{"formula": "bare copper (111) substrate", "case": "band of the C-H stretch of CH3 bonded to N (mixed with the symmetric C-H stretch of CH3 bonded to Si; 2 modes per cell) at the reacting site after the step SiMe3(NMe2) → SiMe3* + NMe2*, 0.9 nm² surface cell", "xc": "GGA-PBEsol", "remark": "not checked against measurements; the product may have lower forms", "infrared intensity (per cell, field normal to the surface) [km/mol]": 40}
{"formula": "bare Ru(0001)", "case": "band of the rock of CH3 bonded to O (2 modes per cell) at the reacting site before the step OMe* → H2C=O* + H* (earlier: OMe is adsorbed alone), 1.0 nm² cell", "xc": "GGA-PBEsol", "remark": "such values missed their lab check in r2SCAN+rVV10", "harmonic wavenumber (intensity-weighted mean) [cm-1]": 1106}
{"formula": "hafnon (hafnium(IV) silicate)", "case": "Si-on-Hf antisite paired with a Si-on-Hf antisite, charge +1, spin 1/2, about C1 symmetry, nucleus: O with 1 Si at 1.70 Å and 1 Hf at 2.35 Å, with the most spin", "xc": "HSE", "net p spin on the atom (in its PAW sphere) [electrons]": 0.697}
{"formula": "Zn2SnO4 (P4122):W_Zn 12.5%, 3.1×10²¹ cm⁻³", "case": "neutral dopant in a periodic supercell, site coordinated by 6 O, undoped r2SCAN lattice parameters, site symmetry 2, without SOC", "xc": "TASK on r2SCAN geometries", "remark": "not checked against measurements; the Fermi level is uncertain", "Fermi level above the conduction band edge [eV]": 1.704}
{"formula": "(0001) surface of β-Si3N4 bearing 6.0 NH2 and 6.0 NH per square nanometer", "case": "band of the antisymmetric N-H stretch of hydrogen-bonded NH2 bonded to Si (one mode per cell) at the reacting site after the step Ru(chd)(CO)3 → Ru(chd)(CO)2* + CO (chd = 1,3-cyclohexadiene), 1.5 nm² surface cell", "xc": "GGA-PBEsol", "remark": "not checked against measurements; the product may have lower forms", "infrared intensity (per cell, field normal to the surface) [km/mol]": 64}
{"formula": "cubic hafnium(IV) carbide", "sg": "#225", "case": "vacancy-mediated migration of Mg, on the Hf sublattice, in a pair with one Hf vacancy", "xc": "RPBE on r2SCAN geometries", "remark": "not checked against measurements; a lower path may be missing; activation energies built on it missed their lab check", "migration barrier (in all three dimensions) [eV]": 4.78, "top of the highest hop in which the guest moves (above the lowest guest-vacancy pair) [eV]": 2.32}
{"formula": "clean (110)-oriented GaAs surface", "case": "reaction AsH3(g) → AsH2* + H* (dissociative adsorption; AsH2 goes to the In atom and H to the As atom) at two bonded surface atoms (bare In and bare As), 1.35 nm² supercell", "xc": "transition-state theory on RPBE//r2SCAN+rVV10", "remark": "r2SCAN+rVV10 missed its lab check on barriers", "log10 of the rate of crossing the barrier in s⁻¹ (from the gas at 1 Torr, per free site, 400 °C)": -6.4, "log10 of the rate of crossing the barrier in s⁻¹ (from the gas at 1 Torr, per free site, 550 °C)": -4.7, "log10 of the rate of crossing the barrier in s⁻¹ (from the gas at 1 Torr, per free site, 700 °C)": -3.5}
{"formula": "amorphous In-Zn-O with In:Zn = 5:1", "case": "O atom (neighbours In at 2.17 Å (which has 4 O), In at 2.18 Å (5 O), In at 2.19 Å (6 O), In at 2.33 Å (6 O); 3.61 Å from the defect) at an O vacancy holding two H (charge 0; as two H on metals; the missing O was bonded to 2 In and 1 Zn; nearest metals Zn at 1.9 Å, In at 2.2 Å, In at 2.4 Å, Zn at 3.2 Å and In at 3.4 Å)", "xc": "r2SCAN ΔSCF", "remark": "not checked against measurements; a learned potential made the glass; the structure isn't a minimum in HSE06", "core-level O 1s binding-energy shift (relative to its element's mean in the defect-free film) [eV]": 0.11}
{"formula": "non-crystalline Ga2O3", "case": "Ga atom (neighbours O at 1.85, 1.88 and 1.88 Å; H at 1.66 Å; nearest metal Ga at 2.97 Å; 1.66 Å from the defect) at an O vacancy holding two H (charge 0; as two H on metals; the missing O was bonded to 3 Ga; nearest metals Ga at 1.8 Å, Ga at 1.9 Å, Ga at 2.0 Å, Ga at 2.8 Å and Ga at 3.2 Å)", "xc": "r2SCAN ΔSCF", "remark": "not checked against measurements; a learned potential made the glass", "core-level Ga 2p binding-energy shift (relative to its element's mean in the defect-free film) [eV]": 0.08}
{"formula": "cubic magnesium monoxide", "sg": "#225", "case": "F substituting for O paired with N substituting for O, charge +1, spin 1/2, about C2 symmetry, nucleus: O with 6 Mg at 2.08 to 2.14 Å, 2.96 Å from the atom with the most spin, mean of 2 alike", "xc": "PBEsol on HSE06 geometries", "isotropic ¹⁷O hyperfine coupling a [MHz]": 0.04, "axial ¹⁷O hyperfine coupling b (A∥ = a + 2b) [MHz]": -2.27, "quadrupole coupling eQVzz/h of ¹⁷O [MHz]": 0.35, "net spin on the atom (in its Voronoi cell) [electrons]": 0.012}
{"formula": "cubic boron monoarsenide", "sg": "#216", "case": "Be substituting for B paired with H at an interstitial site, charge 0, atom: As with 1 H at 1.63 Å, 3 B at 2.06 to 2.07 Å and 1 Be at 2.44 Å, 1.6 Å from the defect", "xc": "HSE06 ΔSCF on r2SCAN geometries", "remark": "such values missed their lab check; one k-point can split like atoms by about 0.3 eV", "core-level As 3d binding-energy shift (relative to the perfect crystal) [eV]": 0.46}
{"formula": "the aqueous cleavage of the Sn-O bond of SnF3-OSn(OH)3 (a cluster model of SnO2) by H2O2 (keeping its O-O bond)", "case": "3 further explicit waters, etchant at 1 mol/L, a path on which the metal first binds the new group", "xc": "r2SCAN-D4/SMD//B3LYP-D4", "remark": "this method missed its lab check; includes the metal's uptake of water; the metal may hold too few waters; forms with a further bridge, which can be much lower, were left out", "Gibbs energy of the reactant complex relative to the separated reactants (25 °C) [kJ/mol]": -151.4, "Gibbs energy of the first transition state relative to the separated reactants (Sn-O forms, 25 °C) [kJ/mol]": -115.3, "Gibbs energy of the first intermediate relative to the separated reactants (with the bond whole and a new group other than water on the metal, 25 °C) [kJ/mol]": -140.3, "Gibbs energy of the second transition state relative to the separated reactants (2 H transfers, 25 °C) [kJ/mol]": -117.7, "Gibbs energy of the second intermediate relative to the separated reactants (with the bond whole and a new group other than water on the metal, 25 °C) [kJ/mol]": -165.5, "Gibbs energy of the third transition state relative to the separated reactants (Sn-O breaks, 25 °C) [kJ/mol]": -110.5}
{"formula": "In substituting for As near the interface between HfO2 and In-terminated InAs(001)", "case": "5.0 Å into the InAs from interface 2, the lower cation-terminated (001) face of InAs against HfO2, at a site bonded to 4 In", "xc": "HSE", "remark": "one site in one model; this method missed its lab check", "effective correlation energy U (charge +1) [eV]": 0.24, "effective correlation energy U (charge 0) [eV]": 0.30, "effective correlation energy U (charge -1) [eV]": 0.32}
{"formula": "amorphous In-Ga-O with In:Ga = 1:1", "case": "Ga atom (bonded to 4 O; 3.25 Å from the defect) at interstitial H (charge -1; as H on metal; nearest metals In at 1.8 Å, Ga at 2.9 Å, Ga at 3.0 Å, Ga at 3.2 Å and Ga at 3.3 Å)", "xc": "LAK on r2SCAN geometries", "remark": "such values missed their lab check; a learned potential made the glass; usually not the lowest form at this charge", "quadrupole coupling C_Q of ⁷¹Ga [MHz]": 24.0}
{"formula": "the reaction Al(N(CH3)2)2* + RuCl4* → Al(N(CH3)2)2Cl* + RuCl3* on Al/Ru-terminated RuAl(110)", "xc": "harmonic transition-state theory on RPBE//rev-vdW-DF2", "log10 of the forward rate constant in s⁻¹ (200 °C, per site at unit coverages)": 7.9, "log10 of the forward rate constant in s⁻¹ (300 °C, per site at unit coverages)": 8.8, "log10 of the forward rate constant in s⁻¹ (400 °C, per site at unit coverages)": 9.5, "log10 of the backward rate constant in s⁻¹ (300 °C, per site at unit coverages)": 7.7}
{"formula": "amorphous Ga-Zn oxide (Ga:Zn = 2:1)", "case": "O atom (bonded to 2 Ga and 1 Zn at 1.83 to 1.94 Å) (the lower in coupling of 2 such), defect-free, quenched sample 3", "xc": "r2SCAN with semicore states", "remark": "such values missed their lab check; a learned potential made the glass", "quadrupole coupling C_Q of ¹⁷O [MHz]": 5.30}